First-principles data

CsGaS$_{2}$-mC16, Va$_\text{Ga}$ (q = 0), supercell of 32 atoms by PBE+D3(BJ) (remark: doubtful) => total magnetization of the cell 0.000 μB, largest on-site spin moment 0.000 μB
sulvanite-type Cu$_{3}$VSe$_{4}$, Cl$_\text{Se}$, on 1 of 16 sublattice sites by DFT (PBEsol) => total magnetization of the cell 1.002 μB, largest on-site spin moment 0.892 μB
trigonal ordered In$_{0.75}$Ga$_{0.25}$Se$_{0.5}$S$_{0.5}$ in P3m1, Va$_\text{In}$ (q = 0) (site 2 of 3), +1.5% biaxial strain in the (0001) plane, 32-atom supercell by r2SCAN+D3(BJ)-ATM (remark: doubtful: the moment doesn't fit the electron count, so bands are partly filled on this k-mesh) => total magnetization of the cell 0.556 μB, largest on-site spin moment 0.040 μB
zinc-blende AlSb, Al$_\text{Sb}$ (q = 0), supercell of 32 atoms by DFT (PBE) (remark: doubtful) => total magnetization of the cell 0.250 μB, largest on-site spin moment 0.012 μB
MgAl7P8 in P-4m2, far pair by DFT (PBEsol) (remark: doubtful: the moment doesn't fit the electron count, so bands are partly filled on this k-mesh) => total magnetization of the cell 0.887 μB, largest on-site spin moment 0.044 μB
Cd8S4Te3Se in P3m1, P substituting for S (site 2 of 2), 25% P by r2SCANh (remark: doubtful) => total magnetization of the cell 0.500 μB, largest on-site spin moment 0.082 μB
ordered PtSTe$_{0.25}$Se$_{0.75}$, Ga$_\text{Pt}$ (next to 3 S and 3 Se) in a sheet, 8.33% Ga-doped by DFT (PBE) (remark: doubtful) => total magnetization of the cell 0.489 μB, largest on-site spin moment 0.075 μB
monoclinic YGa$_{4}$AlN$_{6}$ in Cm, Va$_\text{Ga}$ (q = 0) (site 2 of 2), supercell of 36 atoms by optB88-vdW => total magnetization of the cell 3 μB, largest on-site spin moment 0.615 μB
Ba2H3NO6 in P-62m, neutral Ba vacancy, 24-atom cell by DFT (PBEsol) => total magnetization of the cell 2 μB, largest on-site spin moment 0.229 μB
Al8As7Sb in C2, neutral Al-on-As antisite (site 1 of 4), 32-atom cell by DFT (r2SCAN) (remark: doubtful: the moment doesn't fit the electron count, so bands are partly filled on this k-mesh) => total magnetization of the cell 0.666 μB, largest on-site spin moment 0.057 μB
trigonal ordered Zr$_{0.5}$Ti$_{0.5}$S$_{1.5}$Se$_{0.5}$ in P3m1, P$_\text{S}$ (site 3 of 3), on 1 of 12 sublattice sites by vdW-DF-cx (remark: doubtful) => total magnetization of the cell 0.242 μB, largest on-site spin moment 0.036 μB
tetragonal LiBSiO$_{4}$ in I$\bar{4}$, Va$_\text{Si}$ (q = 0), supercell of 35 atoms by DFT (PBEsol) => total magnetization of the cell 4 μB, largest on-site spin moment 0.656 μB
TaNbO5 in Pm, neutral Ta vacancy, 28-atom cell by DFT (PBEsol) (remark: doubtful: the moment doesn't fit the electron count, so bands are partly filled on this k-mesh) => total magnetization of the cell 4.556 μB, largest on-site spin moment 0.892 μB
15R-ZnS, Ga$_\text{Zn}$ (site 4 of 5), on 1 of 20 sublattice sites by r2SCAN+D3(BJ)-ATM (remark: doubtful: the moment doesn't fit the electron count, so bands are partly filled on this k-mesh) => total magnetization of the cell 0.778 μB, largest on-site spin moment 0.181 μB
hexagonal GaS, Va$_\text{Ga}$ (q = 0), +1% biaxial strain in the (0001) plane, 32-atom supercell by PBE+D3(BJ) (remark: doubtful: the moment doesn't fit the electron count, so bands are partly filled on this k-mesh) => total magnetization of the cell 0.563 μB, largest on-site spin moment 0.052 μB
rhombohedral ordered In$_{0.5}$Ga$_{0.5}$AlO$_{3}$ in R3, Cd$_\text{Ga}$, on 1 of 4 sublattice sites by DFT (r2SCAN) => total magnetization of the cell 1 μB, largest on-site spin moment 0.116 μB
CuPt-ordered GaP$_{0.5}$As$_{0.5}$, Va$_\text{P}$ (q = 0), supercell of 28 atoms by DFT (PBE) (remark: doubtful) => total magnetization of the cell 0.000 μB, largest on-site spin moment 0.000 μB
tetragonal SrLaGaO$_{4}$ in I4mm, Zn$_\text{Ga}$, on 1 of 5 sublattice sites by revTPSS => total magnetization of the cell 1 μB, largest on-site spin moment 0.137 μB
monoclinic Mg$_{5}$ZnO$_{6}$ in C2/m, Va$_\text{Mg}$ (q = 0) (site 2 of 3), supercell of 36 atoms by PBE+D3(BJ) => total magnetization of the cell 2 μB, largest on-site spin moment 0.272 μB
monoclinic Li$_{8}$BC$_{7}$ in C2/m, long dopant–dopant distance by DFT (LDA) => total magnetization of the cell 2 μB, largest on-site spin moment 0.137 μB
trigonal ordered W$_{0.5}$Mo$_{0.5}$Se$_{1.5}$Te$_{0.5}$ in P3m1, Va$_\text{W}$ (q = 0), supercell of 24 atoms by WC (remark: doubtful: the moment doesn't fit the electron count, so bands are partly filled on this k-mesh) => total magnetization of the cell 1.129 μB, largest on-site spin moment 0.134 μB
tetragonal Li$_{6}$ZnO$_{4}$ in P4$_{2}$/nmc, Zn$_\text{Li}$ (q = 0) (site 2 of 2), supercell of 44 atoms by DFT (PBE) => total magnetization of the cell 0.925 μB, largest on-site spin moment 0.145 μB
CuPt-ordered Ga$_{0.5}$Al$_{0.5}$As, Ni$_\text{Al}$, on 1 of 7 sublattice sites by hybrid DFT (HSE06) (remark: doubtful) => total magnetization of the cell 3 μB
tetragonal Hg$_{3}$SeTe$_{2}$ in I$\bar{4}$m2, As$_\text{Se}$, on 1 of 5 sublattice sites by DFT (r2SCAN) (remark: doubtful) => total magnetization of the cell 0.498 μB, largest on-site spin moment 0.064 μB